Calculations on tetragonal Ag2 Be1 S4 Sn1 (I-42m) with HSE06 yield a net magnetization of 0.00 Bohr magnetons per atom. Calculations on monoclinic In1 Os35 Si36 Tb18 (C2) with r²SCAN (remark: 4f moments left out) yield a net magnetization of 0.00 Bohr magnetons per atom. Calculations on Na2UO4 (Pbam) with HSE06 yield a net magnetization of 0.00 Bohr magnetons per atom. Calculations on monoclinic Li2 O4 Si1 Zn1 (Pc) with HSE06 yield a net magnetization of 0.00 Bohr magnetons per atom. With r2SCAN+rVV10, we obtain for monoclinic Sn1 Te3 (P21/m) a net magnetization of 0.00 Bohr magnetons per atom. Calculations on Ag8Cd3Sn4WSe12S4 (Cm) with r2SCAN+rVV10 yield a net magnetization of 0.00 Bohr magnetons per atom. With r²SCAN, we obtain for rhombohedral Fe9 Sc2 Th1 (R-3m) a net magnetization of 1.54 Bohr magnetons per atom. With r²SCAN, we obtain for cubic In3 O6 V1 (Ia-3) a net magnetization of 0.00 Bohr magnetons per atom. Calculations on monoclinic Ba2 Ge1 Se2 Te2 (P21/m) with r2SCANh yield a net magnetization of 0.00 Bohr magnetons per atom. With r2SCAN+rVV10, we obtain for trigonal Au3 Rb1 Se2 (P-3m1) a net magnetization of 0.00 Bohr magnetons per atom. With r2SCAN+rVV10, we obtain for SrNi4As2 (P42/mnm) a net magnetization of 0.00 Bohr magnetons per atom. With r²SCAN, we obtain for orthorhombic Ni1 Si2 Zr1 (Pbam) a net magnetization of 0.00 Bohr magnetons per atom.